First-principles data

Crystal	Symmetry	Functional	Lowest q = 0 optical phonon frequency ν_opt (minus sign if imaginary) [cm^-1]
SbSeBr	P21/m	HSE06+D3	25.38